Calculated properties

SrCaAu₂ (space group Fm-3m) / r2SCAN+SOC / density of states within about 0.2 eV of the Fermi level: 0.646 states/eV per atom / mean Fermi velocity: 6.081 10⁵ m/s
Ga₅AlP₄Sb₂ (space group Pmm2), +1.5% equibiaxial strain in (001), other strain components zero / r2SCAN / computed smallest direct gap: 0.709 eV
InAl2B2N5 (space group Imm2) / HSE06 / longest distance from N to its first shell of neighbours: 2.097 Å
RuIrGa₂ (space group P4/mmm) / PBEsol / density of states within about 0.2 eV of the Fermi level: 0.455 states/eV per atom / mean Fermi velocity: 5.284 10⁵ m/s / shear modulus (Hill average): 103.4 GPa / Young's modulus (Hill average): 270.9 GPa / elastic constant C11: 374.9 GPa / elastic constant C12: 168.4 GPa